{"formula": "H at the Σ3 (110) twist grain boundary in bcc Mo", "case": "one solute atom per 0.84 nm²", "xc": "r2SCAN meta-GGA", "remark": "not checked against measurements", "free-surface segregation energy from an interstitial site in bulk Mo (negative if bound) (solute left where the cleavage finds it) [eV]": -1.39}
{"formula": "InGaZnO4 (IGZO)", "sg": "P2/m, no. 10", "case": "Zn vacancy next to Mg replacing Zn (V_Zn–Mg_Zn), Ga and Zn ordered in rows, charge -1, spin 1/2, about C1 symmetry, nucleus: O with 1 Ga at 1.89 Å and 1 Zn at 1.99 Å, with the most spin", "xc": "PBEsol on HSE06 geometries", "remark": "this charge is never the stable one", "isotropic ¹⁷O hyperfine coupling a [MHz]": -21.3, "axial ¹⁷O hyperfine coupling b (A∥ = a + 2b) [MHz]": -83.9, "quadrupole coupling eQVzz/h of ¹⁷O [MHz]": -7.47, "net spin on the atom (in its Voronoi cell) [electrons]": 0.571}
{"formula": "gaseous ZnI2", "case": "at 10 Pa with 100 Pa N2 as the bath gas", "xc": "unimolecular rate theory on PBE0-D3(BJ)", "remark": "the same calculation in ωB97M-V missed its lab check on main-group rates", "log10 of an upper bound on the total one-step unimolecular decomposition rate in s⁻¹ (100 °C)": -30.7, "log10 of an upper bound on the total one-step unimolecular decomposition rate in s⁻¹ (200 °C)": -22.0, "log10 of an upper bound on the total one-step unimolecular decomposition rate in s⁻¹ (300 °C)": -16.4, "log10 of an upper bound on the total one-step unimolecular decomposition rate in s⁻¹ (400 °C)": -12.5}
{"formula": "CH3OH(a) → CH3O(a) + H(a) on the Ir(111) facet", "xc": "RPBE//rev-vdW-DF2", "remark": "not checked against measurements", "reaction energy (each species adsorbed separately) [eV]": 0.36}
{"formula": "organosilicate glass (SiCOH) with two methyl groups to three Si (modelled as Si27C18O45H54)", "case": "reaction Si-CH3 + NH3 → Si-NH2 + CH4 of one molecule with one Si-CH3 bond, at one 1.83 Å bond picked for a low product, with the attacked Si bonded to 3 O and 1 C, and the leaving C to 3 H and 1 Si at angles of 110°, 111° and 113° to the bond", "xc": "transition-state theory on r2SCAN+rVV10", "remark": "not checked against measurements; the glass is a bond-switching model; may be several orders of magnitude too high; no tunnelling or back reaction", "log10 of the rate constant in s⁻¹ (once the molecule is beside the bond, 25 °C)": -23.5, "log10 of the rate per bond in s⁻¹ (in equilibrium with the gas at 1 bar, 25 °C)": -26.7}
{"formula": "tetragonal tungsten monoboride", "case": "relaxed using the r2SCAN functional", "xc": "PBEsol + Boltzmann transport with a constant relaxation time", "remark": "the same calculation in r2SCAN missed its lab check on Hall coefficients for a constant mean free path", "ordinary weak-field Hall coefficient at 295 K (negative if electron-like) (field along a) [×10⁻¹⁰ m³/C]": -1.27, "ordinary weak-field Hall coefficient at 295 K (negative if electron-like) (field along c) [×10⁻¹⁰ m³/C]": -0.491, "ordinary weak-field Hall coefficient at 295 K (negative if electron-like) (averaged over directions) [×10⁻¹⁰ m³/C]": -1.01}
{"formula": "gas-phase reaction HfCl4(PMe3) → HfCl4 + PMe3", "xc": "CCSD(T)//PBE0-D3(BJ)", "remark": "not checked against measurements", "bond dissociation enthalpy at 298 K [kJ/mol]": 96.8}
{"formula": "dissociative attachment of a free electron to RuO2Cl2 (gas phase, products RuOCl2⁻ and O)", "xc": "B2GP-PLYP-D3(BJ)//ωB97X-D3(BJ)", "remark": "not checked against measurements", "thermochemical threshold energy at 0 K [eV]": 1.38}
{"formula": "perovskite SrTiO3:Zr (1 Zr_Ti per 4 f.u.)", "case": "(111) film at +2% biaxial strain, space group P1, pseudocubic axes a ≤ b ≤ c, single domain at 0 K and fixed strain", "xc": "GGA-PBEsol", "remark": "the same calculation in r2SCAN+rVV10 missed its lab check; a very soft mode makes the permittivity uncertain normal to the film; for one orientation of the dopants; the cell is polar, so this may be a frozen ferroelectric's response; omits the quantum motion that keeps real SrTiO3 non-polar", "lowest principal static permittivity": 46.6, "middle principal static permittivity": 73.9, "highest principal static permittivity": 104}
{"formula": "short-circuited metal-ferroelectric-metal capacitor of P4mm PbTiO3(001) with IrO2-terminated SrIrO3(001) as the metal", "case": "ferroelectric thickness 17 cation layers, PbO terminal planes, cubic perovskite SrIrO3 contacts strained to match the film, ideally abrupt interfaces, one domain", "xc": "TASK on r2SCAN+rVV10 geometries", "remark": "the same calculation in r2SCAN+rVV10 missed its lab check; a band edge is near the Fermi level in r2SCAN+rVV10, so carriers may spill into the film; includes any change in the interface's bonding", "change in the electron barrier on polarization switching (pointing away from the electrode minus toward it) [eV]": 1.24}
{"formula": "SiCl adsorbed on Ni-terminated δ-Ni2Si(100) (axes b < a < c)", "case": "in-plane cell area 1.05 nm²", "xc": "r2SCAN+rVV10//rev-vdW-DF2", "remark": "not checked against measurements; the surface itself rearranges; at best metastable in rev-vdW-DF2", "mean formation energy per adsorbate (12.4 per nm², against SiH4(g), HCl(g) and H2(g)) [eV]": -1.07}
{"formula": "CsCl-type YAl", "case": "relaxed using the r2SCAN functional", "xc": "PBEsol + Boltzmann transport with a constant mean free path", "remark": "the same calculation in r2SCAN missed its lab check", "apparent carrier density from the size of the mean Hall coefficient at 295 K [×10²² cm⁻³]": 1.34, "Hall mobility at 295 K per nm of mean free path [cm²/(V s)]": 2.12}